Simulation summary

## Hf₃STe₃Se₂ (space group P1, no. 1)
r2SCAN+D3(BJ) results
Te–neighbour distance averaged over the 3 closest atoms: 2.885 angstrom

## As₂TeSeCl₂ (space group P1̄, no. 2)
rVV10 results
Te–neighbour distance averaged over the 3 closest atoms: 2.788 angstrom

## Sn3STe3Se2 (space group P1)
rVV10 results
Te–neighbour distance averaged over the 3 closest atoms: 3.096 angstrom

## Bi4TeSe5 (space group Cm)
r2SCAN+D3(BJ) results
Te–neighbour distance averaged over the 3 closest atoms: 3.021 angstrom
Se–neighbour distance averaged over the 3 closest atoms: 2.943 angstrom

## Bi₂Te₂Se (space group Cm, no. 8)
r2SCAN+D3(BJ) results
Te–neighbour distance averaged over the 3 closest atoms: 3.080 angstrom
Se–neighbour distance averaged over the 3 closest atoms: 3.003 angstrom

## SbGa3Se4TeS (space group Cm)
HSE06 results
Te–neighbour distance averaged over the 3 closest atoms: 2.633 angstrom
S–neighbour distance averaged over the 3 closest atoms: 2.540 angstrom

## TeSe₃O₈ (space group Ama2, no. 40)
r2SCAN+D3(BJ) results
Te–neighbour distance averaged over the 3 closest atoms: 1.913 angstrom

## Al₂TeSeAt₂ (space group P1̄, no. 2)
r2SCAN+D3(BJ) results
Te–neighbour distance averaged over the 3 closest atoms: 2.671 angstrom